Simulation summary

formula; space group; system; theory; remark; result
C₄Cu₂KRb; P4̄m2; at 2 GPa; HSE06; doubtful; hole mass (harmonic mean over directions) 1.225 m_e
B2SbAs; P-4m2; -; PBEsol; -; mean electron effective mass 0.32 electron masses
Ga₂Mg₂O₅; P6₃/mmc; on the lattice of Mg2In2O5; PBEsol; -; "reflectance at 589 nm 16.96 %; refractive index at 589 nm 2.318; extinction coefficient at 589 nm 0.396; refractive index at 193 nm 1.901; extinction coefficient at 193 nm 1.113"
Ge₆Mo₇Zr₄; Im3̄m; -; MACE-MPA-0 (machine-learned potential); -; volume 17 Å³ per atom
C₃H₆N₈O₆; P1̄; at 2 GPa; PBEsol+D3(BJ); doubtful; hole mass (harmonic mean over directions) 4.279 m_e
FeSi₂Ti₂; C2/m; -2% biaxial strain in the (001) plane; r2SCAN; -; volume 13 Å³ per atom
hexagonal Ge₃Mn₅; P6₃/mcm; -; PBEsol+DMFT; -; "largest lasting moment of a d shell in the paramagnet 2.837 μB; largest instantaneous moment of a d shell 3.174 μB"
Al₆Ta₃W₂; Cmmm; -; r2SCAN; -; "lattice constant a 4.435 Å; lattice constant b 28.42 Å; lattice constant c 2.768 Å; density 10.21 g/cm³; mean distance to the nearest neighbour 2.631 Å"
Ag₄Au₅Mn; P2/m; -; PET-OMat-S (machine-learned potential); not the ground state; "shear modulus (Hill average) 23.06 GPa; Young's modulus (Hill average) 64.55 GPa; Poisson's ratio (Hill average) 0.400; longitudinal speed of sound in a polycrystal 3.155 km/s; transverse speed of sound in a polycrystal 1.289 km/s; elastic Debye temperature 167.0 K"
Pb₂SeTe₆Zn₅; R3m; -; PBEsol; -; volume 25 Å³ per atom
Mg₇PbS₆Se₂; P3m1; -; LDA; -; calculated band gap 1.5 eV
BNi₆Ti₂; Fm3̄m; -; TM; -; volume 11 Å³ per atom
Al₄Cu₂Ti₃; C2/m; -; HSE06; doubtful: it includes the strain energy of another functional's geometry; formation energy -0.4 eV per atom
InGa4Al2P7; R3m; -; r2SCAN; -; volume 21 Å³ per atom
Co₂IrMo₂Pt₃; Pmm2; -; PBEsol; -; "density of states within about 0.2 eV of the Fermi level 1.045 states/eV per atom; spin polarisation near the Fermi level -10.83 %; shear modulus (Hill average) 118.2 GPa; Young's modulus (Hill average) 310.9 GPa; largest spin moment on one atom 1.555 μB; Poisson's ratio (Hill average) 0.315"
CO₂; P4₂/mnm; started as P42/mnm; HSE06+D3; -; calculated band gap 8.3 eV